Calculated properties

Task: estimate the r2SCAN+rVV10 shifted to the HSE06 gap result for TeSO5 in P-1.
Answer: long-wavelength refractive index 1.89, electronic contribution to the dielectric constant 3.56, refractive index at a wavelength of 589 nm 1.93, long-wavelength Δn 0.116, optical anisotropy Δn (589 nm) 0.125 and Abbe number 33

Q: What does r2SCAN+rVV10 shifted to the HSE06 gap give for KTlRuO4 in P-1?
A: The long-wavelength refractive index is 2.31, the electronic contribution to the dielectric constant is 5.34, the refractive index at a wavelength of 589 nm is 2.61, the long-wavelength Δn is 0.185, the optical anisotropy Δn (589 nm) is 0.370 and the threshold energy for direct absorption of 1 per micrometer is 2.30 eV.

Q: What does r2SCAN shifted to the HSE06 gap give for CaMgSe2 in R3m?
A: The long-wavelength refractive index is 2.37, the electronic contribution to the dielectric constant is 5.62, the refractive index at a wavelength of 589 nm is 2.51, the long-wavelength Δn is 0.065, the optical anisotropy Δn (589 nm) is 0.083 and the Abbe number is 13.

Task: estimate the r2SCAN shifted to the HSE06 gap result for RuP3O9 in P-1.
Answer: long-wavelength refractive index 1.64, electronic contribution to the dielectric constant 2.70, refractive index at a wavelength of 589 nm 1.67, long-wavelength Δn 0.072, optical anisotropy Δn (589 nm) 0.085 and threshold energy for direct absorption of 1 per micrometer 2.83 eV